formula; symmetry; case; theory; remark; result
O-vacancy defect near the interface of an amorphous HfO2 film on amorphous InGaZnO4; -; layer: amorphous InGaZnO4, distance from interface 1: 6.4 Å, bonded atoms: 1 Ga + 2 In + 1 Zn; TASK; "one site in one model; a metastable level in HSE06; the same calculation in HSE06 missed its lab check"; defect level (+1/0) above EV of a-InGaZnO4 1.15 eV
Si; Fd-3m; (110) surface, 19.2 Å slab, relaxed in the 1×1 cell, cut between atomic planes 1.92 Å apart; DFT-r2SCAN; on a k-mesh that may miss the band edges; computed band gap Eg of the slab (surface states included) 0.00 eV
C; Fd-3m; N on C's site next to N on C's site, in its lowest form at each charge; DD-r2SCAN; -; "relaxation volume in charge state 0 1.3 Å³; rate of change of formation energy with (001) in-plane biaxial tensile strain at charge 0 -70 meV/%; minimum ∂E_form/∂ε over orientations, uniaxial tension along [110] with lateral relaxation, charge state 0 -160 meV/%; strain derivative of the defect formation energy for uniaxial stress along [110] (tensile strain positive), charge state 0, maximum over defect orientations 91 meV/%"
monoclinic HfO2; No. 14; Mo_Hf center, most stable geometry for each charge state; DFT-r2SCAN; not checked against measurements; relaxation volume in charge state 0 -2.5 Å³
a shorted capacitor of tetragonal (P4mm) BaTiO3 (001) between V(001) electrodes; -; 17 cation planes thick, ending in TiO2, bcc V strained to fit the film, abrupt single-domain model, planes counted from the interface that the polarization points away from; r2SCAN+rVV10; "not checked against measurements; the electrode is strained by up to 5.9%"; "layer-resolved out-of-plane cation–anion polar shift (cation layer 13) 0.12 Å; layer-resolved out-of-plane cation–anion polar shift (cation layer 14) 0.09 Å; layer-resolved out-of-plane cation–anion polar shift (cation layer 15) 0.09 Å; layer-resolved out-of-plane cation–anion polar shift (cation layer 16) 0.07 Å; layer-resolved out-of-plane cation–anion polar shift (cation layer 17) 0.00 Å"
Re2N; No. 194; r2SCAN-relaxed structure; PBEsol + Boltzmann transport with a constant relaxation time; the same calculation in r2SCAN missed its lab check on Hall coefficients for a constant mean free path; "initial slope dρ_H/dB of the ordinary Hall resistivity for B ∥ a at 295 K (negative if electron-like) -0.613 ×10⁻¹⁰ m³/C; ordinary Hall resistivity per unit field ρH/B at 295 K for weak B along c (negative for electron-like conduction) -2.12 ×10⁻¹⁰ m³/C; ordinary RH at 295 K (low-field limit, directional average, negative if electron-like) -1.11 ×10⁻¹⁰ m³/C"
Pd4 cluster adsorbed on clean TiN(100); -; unreacted with the surface; RPBE; the same calculation in r2SCAN+rVV10 missed its lab check; energy of the heaped or upright form less the flat-lying form -0.38 eV
AlMe3 adsorbed on GaN(10-10), with one F on each top Ga and one H on each top N; -; non-dissociative adsorption, θ = 1.01 nm⁻²; r2SCAN+rVV10; at best metastable, as a reacted form is lower in r2SCAN+rVV10; "deformation energy of the surface 0.12 eV; E_def(adsorbate) 0.25 eV; E_int between the deformed adsorbate and surface -1.51 eV; Ec^nl contribution to E_ads -0.37 eV"